Calculated properties

* Ba3InSb2O9 in P-3m1, #164, neutral vacant antimony site, 45 atoms per supercell: DFT (r2SCAN) D(E) averaged from about 0.4 eV below to about 0.4 eV above E_F 0.557 states/eV per atom
* barium silicide in P6/mmm, #191, gold replacing silicon, 12.5% Au substitution: hybrid DFT (HSE06) D(E) averaged from about 0.4 eV below to about 0.4 eV above E_F 0.338 states/eV per atom
* Ti2Mn2NiRuAl2 in P-4m2, #115: optPBE-vdW D(E) averaged from about 0.4 eV below to about 0.4 eV above E_F 0.954 states/eV per atom, spin polarisation near the Fermi level -43.32 %, max. atomic spin moment m_s 2.385 μ_B
* ZrAgZnSn in Pmmm, #47, germanium replacing tin, substituted fraction x = 1/8: DFT (PBEsol) D(E) averaged from about 0.4 eV below to about 0.4 eV above E_F 0.355 states/eV per atom
* TiTe4 in P4/mcc, #124: DFT (r2SCAN) D(E) averaged from about 0.4 eV below to about 0.4 eV above E_F 0.308 states/eV per atom, Voigt–Reuss–Hill shear modulus 22.39 GPa, Young's modulus E in the Hill approximation 53.83 GPa, c11 77.82 GPa, c12 17.36 GPa, c13 4.13 GPa
* CeNiSi4 in Cmcm: DFT (r2SCAN) (remark: doubtful: the average over energy may be far from the value at the Fermi level itself, and can even change the other way) D(E) averaged from about 0.4 eV below to about 0.4 eV above E_F 0.582 states/eV per atom
* W3Mo2GeSi9 in Fmm2, #42, neutral vacant tungsten site (next to 10 Si), 45 atoms per supercell: DFT (r2SCAN) D(E) averaged from about 0.4 eV below to about 0.4 eV above E_F 0.123 states/eV per atom
* MgMn6P4 in P-6m2, #187, neutral vacant phosphorus site (9-fold site), 33 atoms per supercell: r2SCAN+rVV10 D(E) averaged from about 0.4 eV below to about 0.4 eV above E_F 0.490 states/eV per atom, spin polarisation near the Fermi level 1.66 %, net spin magnetic moment per cell 44.67 μ_B, max. atomic spin moment m_s 2.782 μ_B
* SrCu3Si2 in P63/mmc, #194, aluminum replacing silicon, substituted fraction x = 1/12: DFT (r2SCAN) D(E) averaged from about 0.4 eV below to about 0.4 eV above E_F 0.349 states/eV per atom
* Zr5Sn3Si in P63/mcm, #193: hybrid DFT (HSE06) D(E) averaged from about 0.4 eV below to about 0.4 eV above E_F 0.451 states/eV per atom
* Ti2RuB2 in P4/mbm, #127, neutral ruthenium-on-titanium antisite defect, 30 atoms per supercell: MS0 D(E) averaged from about 0.4 eV below to about 0.4 eV above E_F 0.358 states/eV per atom
* In2BNP2 in P3m1, #156, silicon replacing boron, substituted fraction x = 1/4: DFT (LDA) D(E) averaged from about 0.4 eV below to about 0.4 eV above E_F 0.174 states/eV per atom
* Ba2Al3 in P-1, #2, tin replacing aluminum (site 1 of 2), substituted fraction x = 1/18: hybrid DFT (HSE06) D(E) averaged from about 0.4 eV below to about 0.4 eV above E_F 0.472 states/eV per atom
* Heusler Co2MnGa, tungsten replacing gallium, substituted fraction x = 1/8: DFT (PBEsol) D(E) averaged from about 0.4 eV below to about 0.4 eV above E_F 0.573 states/eV per atom, spin polarisation near the Fermi level 62.26 %, net spin magnetic moment per cell 35.01 μ_B, max. atomic spin moment m_s 2.867 μ_B
* Nb3Si2 in P4/mbm, #127: MVS D(E) averaged from about 0.4 eV below to about 0.4 eV above E_F 0.540 states/eV per atom
* BaPdGa in P63/mmc, neutral Ba vacancy, 24-atom cell: DFT (r2SCAN) D(E) averaged from about 0.4 eV below to about 0.4 eV above E_F 0.721 states/eV per atom